r2SCAN run on orthorhombic dibarium silicate finished: shear modulus = 37.6 GPa, modulus of elasticity = 97.6 GPa
r2SCAN run on CuZn6AlTe2S6 (Cm) finished: atomic volume = 21.3 Å3/atom
r2SCAN run on Pb3Ru3O10 (I-4m2) finished: net spin moment = 0.00 μB/atom
r2SCAN run on Ti3Ni2Si3 (Cmcm), (001)-oriented surface, no spin finished: E_surf = 2.28 J/m2
r2SCAN+rVV10 run on TaNCl2 (P63/m) finished: calculated energy gap = 2.49 eV
r2SCAN run on Ni16TlGe15 (Pm) finished: net spin moment = 0.00 μB/atom
r2SCAN run on potassium hexafluorovanadate(V) (Ia-3) finished: net spin moment = 0.00 μB/atom
r2SCAN run on GdSi62P (R3m), (10-11)-oriented surface (remark: may be polar) finished: E_surf = 1.35 J/m2
HSE06 run on K2CuAlAs2 (Ibam) finished: calculated direct band gap = 1.51 eV, calculated electronic band gap Eg with SOC included = 1.46 eV
G₀W₀@r2SCAN (with r2SCAN's spin-orbit coupling added) run on In2Ga7AlAs10 (P1) finished: calculated smallest direct gap from G0W0 with spin-orbit coupling = 1.32 eV, calculated G0W0+SOC direct–fundamental gap difference = 0.00 eV
r2SCAN+rVV10 run on Ca2Ru2O7 (Fd-3m) finished: ΔEf = -2.02 eV atom⁻¹
PBEsol run on Rb3Zr2I7 (C2/c) finished: ΔEf = -1.18 eV atom⁻¹
r2SCAN run on Hf3ZrAsN4Te (P-3m1) finished: atomic volume = 15.8 Å3/atom
HSEsol run on Mg16Ge16Sb31H (P2) finished: atomic volume = 30.2 Å3/atom
r2SCAN run on Ag15Ge2P15N32 (P1), (012)-oriented surface (remark: perhaps lowered by a distortion) finished: E_surf = 1.51 J/m2
PBEsol run on Mo3Sb (Pm-3n), (210)-oriented surface finished: work function Φ = 4.36 eV